First-principles data

Adsorbed atomic S on the (111) surface of Ni [Fm-3m] (unreconstructed, with the B step (close-packed, with a triangular microfacet), on the vicinal (332) surface with terraces 11.3 Å wide, one S per 7.3 Å of step, with S at the step, bonded to 1 Ni of the step's edge) was studied in DFT (PBEsol), where its μ(S) equals 0.2 μB.